Computed values

Ru4NiSi5 (C2/m, no. 12) | LDA | calculated band gap 0.00 eV
Ta2Se5 (Pmmn) | HSE06+D3 | calculated band gap 1.48 eV